When the magnesium phosphide MgP2 (I4122) is calculated with r2SCAN, the heat of formation is -0.5 eV atom⁻¹.
We ran r²SCAN+SOC on TiNbAl2 (P4/mmm) (1 + 1 superlattice) and found that its heat of formation is -0.4 eV atom⁻¹.
When intermetallic Au3CuIn (P3m1) is calculated with PBEsol, the heat of formation is 0.0 eV atom⁻¹.
We ran PBEsol on intermetallic Y2FeAg (P4/mmm) and found that its heat of formation is -0.1 eV atom⁻¹.
We ran r2SCAN on Mg4Ag6InHg (P2/m) (1 + 1 superlattice) and found that its heat of formation is -0.2 eV atom⁻¹.
When the gold rhodium sulfide AuRhS2 (P2/c) is calculated with r2SCAN (remark: doubtful: it includes the strain energy of another functional's geometry), the heat of formation is -0.4 eV atom⁻¹.
We ran HSE06 on Pb2CdSnSe2S2 (Pm) (3:3 superlattice) (remark: doubtful: it includes the strain energy of another functional's geometry) and found that its heat of formation is -0.5 eV atom⁻¹.
When Ga4Se3STe2 (Cm) is calculated with r2SCAN, the heat of formation is -0.6 eV atom⁻¹.
When MoPt3 (Pm-3m) is calculated with HSE06 (remark: doubtful: it includes the strain energy of another functional's geometry), the heat of formation is -0.2 eV atom⁻¹.
We ran RPA@r²SCAN on Al2SeSCl2 (Pm) and found that its heat of formation is -1.5 eV atom⁻¹.
We ran PET-MAD-S 1.6 (machine-learned potential) on K4ZnCdPbSn (Cm) and found that its heat of formation is -0.3 eV atom⁻¹.
When VAu2 (Immm) is calculated with r2SCAN (remark: doubtful: it relaxed to a cell whose proportions differ from the given one's by over 8%), the heat of formation is -0.1 eV atom⁻¹.
We ran PBEsol on the magnesium aluminum yttrium carbide MgAlY6C2 (P4/mmm) (2:2 superlattice) and found that its heat of formation is -0.3 eV atom⁻¹.
When intermetallic SrAuZn (Pnma) is calculated with r2SCAN, the heat of formation is -0.6 eV atom⁻¹.
When L12 TaCo3 is calculated with HSE06 (remark: doubtful: it includes the strain energy of another functional's geometry), the heat of formation is 0.2 eV atom⁻¹.
When intermetallic Ba2Ir3Pt (R-3m) is calculated with r2SCAN, the heat of formation is -0.3 eV atom⁻¹.
When intermetallic LaAuCuGa2 (P4/nmm) is calculated with WC (remark: doubtful: it includes the strain energy of another functional's geometry), the heat of formation is -0.6 eV atom⁻¹.
We ran PBEsol on intermetallic FeNi4Pt (Amm2) and found that its heat of formation is -0.1 eV atom⁻¹.
When ZrTaV4 (F-43m) (1 + 1 superlattice) is calculated with LDA, the heat of formation is 0.0 eV atom⁻¹.
We ran PBEsol on BaMgPH (P3m1) and found that its heat of formation is -0.8 eV atom⁻¹.
We ran WC on Pb2Sb2O4ICl (Amm2) (remark: doubtful: it includes the strain energy of another functional's geometry) and found that its heat of formation is -1.2 eV atom⁻¹.
When BaCaSi4 (P6/mmm) (1 + 1 superlattice) is calculated with HSE06, the heat of formation is -0.3 eV atom⁻¹.
We ran PBEsol on intermetallic TaTiCo2 (Pmmm) (3:3 superlattice) (remark: doubtful) and found that its heat of formation is -0.3 eV atom⁻¹.
We ran PBEsol on the calcium cadmium zinc selenide Ca2CdZnSe4 (Pmm2) and found that its heat of formation is -1.1 eV atom⁻¹.